Simulation summary

[DFT-HSE06] BaIrGaO6 in P312, neutral H interstitial, 27-atom cell: electronic DOS in a window of about ±0.4 eV centered on the Fermi energy = 0.194 states/eV per atom